Simulation summary

[MACE-MPA-0 (machine-learned potential)] Bi4Lu2O9 (C2/m, #12): lowest zone-center optical phonon frequency (negative if imaginary) = -27.46 cm⁻¹
[SG4] IrLi2CuH6 (P-3m1, #164): lowest zone-center optical phonon frequency (negative if imaginary) = -122.2 cm⁻¹, mean high-frequency relative permittivity = 4.654, isotropically averaged refractive index n(λ → ∞) = 2.157
[DFT (r2SCAN)] Ti2U (Fd-3m, #227): lowest zone-center optical phonon frequency (negative if imaginary) = 62.07 cm⁻¹
[DFT-PBEsol] TiRuLa2O6 (P4/mmm, #123): lowest zone-center optical phonon frequency (negative if imaginary) = -211.8 cm⁻¹
[PET-OMAD-S (machine-learned potential)] La6ZrNbBi10 (P-31m): lowest zone-center optical phonon frequency (negative if imaginary) = 37.21 cm⁻¹
[DFT-PBEsol] ScYSe (P4/nmm, #129): lowest zone-center optical phonon frequency (negative if imaginary) = 110.0 cm⁻¹
[DFT (LDA)] CS2 (P42/mnm, #136), at 0.5 gigapascals: lowest zone-center optical phonon frequency (negative if imaginary) = 66.64 cm⁻¹
[DFT (r2SCAN)] Sn2PbSe3 (P-3m1, #164): lowest zone-center optical phonon frequency (negative if imaginary) = -47.28 cm⁻¹
[Stillinger-Weber (force field)] HgCd2S2Se (Imm2, #44): lowest zone-center optical phonon frequency (negative if imaginary) = 77.45 cm⁻¹
[PET-OMat-S (machine-learned potential)] Al3Mo3NbTi (Pmm2, #25): lowest zone-center optical phonon frequency (negative if imaginary) = 63.20 cm⁻¹
[DFT (r2SCAN)] InKPo (P21/m, #11): lowest zone-center optical phonon frequency (negative if imaginary) = 31.34 cm⁻¹
[r2SCAN+D3(BJ)] alpha-tetrathiafulvalene (C6H4S4) (P21/c, #14), at 8 gigapascals: lowest zone-center optical phonon frequency (negative if imaginary) = 65.96 cm⁻¹
[DFT (LDA)] Ga2TeS (P4/mmm, #123): lowest zone-center optical phonon frequency (negative if imaginary) = -134.4 cm⁻¹
[MACE-MPA-0 (machine-learned potential)] VRu7 (Fm-3m): lowest zone-center optical phonon frequency (negative if imaginary) = 66.46 cm⁻¹
[DFT-PBEsol] WAs (I41md, #109): lowest zone-center optical phonon frequency (negative if imaginary) = 101.2 cm⁻¹
[PET-OMAD-S (machine-learned potential)] AlNaGeSe4 (I-4, #82): lowest zone-center optical phonon frequency (negative if imaginary) = 59.37 cm⁻¹
[r2SCAN+D3(BJ)] C4H6I2N2Zn (Cmcm, #63), at 4 gigapascals: lowest zone-center optical phonon frequency (negative if imaginary) = -261.1 cm⁻¹
[PET-OMat-S (machine-learned potential)] Al6Pd2Ni2Ca (Amm2, #38): lowest zone-center optical phonon frequency (negative if imaginary) = 93.25 cm⁻¹
[PET-MAD-S 1.6+D3(BJ) (machine-learned potential)] CdCu2SiSe4 (I-42m, #121): lowest zone-center optical phonon frequency (negative if imaginary) = 42.99 cm⁻¹
[hybrid DFT (HSE06)] Sc2OsAu (P4/mmm): lowest zone-center optical phonon frequency (negative if imaginary) = 89.33 cm⁻¹
[SOGGA] Al5RhNb (P4/mmm, #123): lowest zone-center optical phonon frequency (negative if imaginary) = 151.6 cm⁻¹
[SevenNet-l3i5 (machine-learned potential)] FeGe4S2Te3 (Cm): lowest zone-center optical phonon frequency (negative if imaginary) = 25.35 cm⁻¹
[r2SCAN+D3(BJ)] CH3SiNO (Pnma): lowest zone-center optical phonon frequency (negative if imaginary) = 53.22 cm⁻¹
[PET-MAD-S 1.6+D3(BJ) (machine-learned potential)] CIN (P4/nmm): lowest zone-center optical phonon frequency (negative if imaginary) = 53.03 cm⁻¹